## WSSe [Cm, no. 8], -1.5% strain applied along the [010] axis
GLLB-SC results
reciprocal of the direction-averaged inverse hole effective mass: 0.800 mₑ

## LiScO$_{2}$ [P-6m2, no. 187]
DFT-LDA results
reciprocal of the direction-averaged inverse hole effective mass: 0.756 mₑ

## wurtzite CdTe, under biaxial strain of -3% in the (0001) plane
DFT-LDA results
reciprocal of the direction-averaged inverse hole effective mass: 0.156 mₑ
energy relative to the unstrained structure: 14.98 meV/atom
direction-averaged in-plane stress σ$_{ip}$ (positive for tension): -2.442 GPa
experimental value: unstrained CdTe (zincblende, F-43m): hole mass 0.66 m_e

## In3GaO6 [R3], -0.8% biaxial strain in the (0001) plane
SCAN results
remark: doubtful
reciprocal of the direction-averaged inverse hole effective mass: 1.605 mₑ

## K$_{2}$SrSnCl$_{6}$ [P4/mmm, no. 123]
DFT-LDA results
reciprocal of the direction-averaged inverse hole effective mass: 0.206 mₑ

## MgNiO$_{2}$ [R-3m, no. 166], under biaxial strain of -1.2% in the (0001) plane
PW91 results
remark: doubtful
reciprocal of the direction-averaged inverse hole effective mass: 5.629 mₑ

## ordered AgTa$_{0.5}$Nb$_{0.5}$O$_{3}$ [R-3, no. 148]
DFT-LDA results
reciprocal of the direction-averaged inverse hole effective mass: 1.588 mₑ

## Ca$_{3}$Ga$_{2}$O$_{5}$Cl$_{2}$ [I4/mmm, no. 139]
DFT-LDA results
reciprocal of the direction-averaged inverse hole effective mass: 1.397 mₑ

## ordered AlSe$_{0.5}$S$_{0.5}$ [P-6m2, no. 187]
DFT-LDA results
reciprocal of the direction-averaged inverse hole effective mass: 0.456 mₑ

## AgCu3O2 [Cmce], +1% biaxial strain in the (001) plane
GGA-PBE results
reciprocal of the direction-averaged inverse hole effective mass: 0.456 mₑ

## ordered Cd$_{0.25}$Mg$_{0.75}$S$_{0.625}$Se$_{0.375}$ [P3m1, no. 156], under biaxial strain of +3% in the (0001) plane
mBJ results
reciprocal of the direction-averaged inverse hole effective mass: 0.637 mₑ

## ordered In$_{1.5}$Al$_{0.5}$O$_{3}$ [R3, no. 146]
LDA (VWN) results
remark: doubtful
reciprocal of the direction-averaged inverse hole effective mass: 2.669 mₑ